We ran rev-vdW-DF2 on the band of the symmetric stretch of H bonded to B and Si (mixed with the antisymmetric stretch of H bonded to B and Si; one mode per cell) at the reacting site after the step B2H6(g) → BH3* + BH3(g) (at the two atoms of one dimer (bare Si and bare Ge)) on (2×1) Si(001) with H termination everywhere else (2.4 nm² cell) (remark: the product may have lower forms) and found that its ω_harm is 1632 cm⁻¹. We ran r2SCAN+rVV10 on the band of the rock of CH3 bonded to N (mixed with the rock of CH3 bonded to C; rock of CH2 bonded to C and N; the higher in wavenumber of 2 such; 5 modes per cell) at the reacting site after the step Hf(NEtMe)4 → Hf(NEtMe)3* + NEtMe* on bare α-quartz SiO2(0001), closed by siloxane bridges (1.4 nm² cell) (remark: such values missed their lab check in r2SCAN+rVV10; the product may have lower forms) and found that its intensity-weighted band center in the harmonic approximation is 1220 cm⁻¹ and its ν̃_harm with H replaced by ²H is 1102 cm⁻¹.